Q: What does HSEsol give for a neutral nickel-on-yttrium antisite (Ni_{Y}) in Y₃IrNi₂Al₃ [P31m, No. 157] (cell size N_atoms = 27)?
A: The density of states within about 0.4 eV of the Fermi energy is 0.482 states/eV per atom.